When a neutral missing Ti atom (V(Ti)) (site 1 of 3) in Ti5C2N3 (C2/m) (30-atom supercell) is calculated with DFT-PBEsol, the density of states within about 0.4 eV of the Fermi level is 0.249 states/eV per atom.

We ran rev-vdW-DF2 on ScGeSbTe3Se (Pm) and found that its energy of mixing from ScGeSbTe4 and ScGeSbSe4 in the R3m structure is 7.146 meV/atom.